First-principles data

bare Al(111), Hf atom (bonded to 4 N, and to 2 Al of the surface) of intact adsorbed Hf(NEtMe)4, coverage 0.69 per nm² by r²SCAN+rVV10 → d_min(Hf–N) 2.02 angstrom, maximum Hf–N bond length 2.37 angstrom, shortest Hf–Al bond length to the surface 3.23 angstrom, Hf-Al bond length to surface (max) 3.25 angstrom, vertical position with respect to the top non-H surface atom prior to adsorption 3.0 angstrom